Task: estimate the rev-vdW-DF2 result for HCOOH adsorbed on Mo(321) already carrying 5.4 I adatoms per square nanometre (surface cell area 1.11 nm²) (remark: the layer rearranges into a higher form than its reference, and a lower one may exist).
Answer: closest O(ads)–Mo(surf) contact 2.17 Å, closest C(ads)–Mo(surf) contact 2.43 Å, length of the longest O-C bond within the adsorbed species 1.43 Å, C–H bond length in the adsorbate 1.11 Å and O–H bond length in the adsorbate 0.99 Å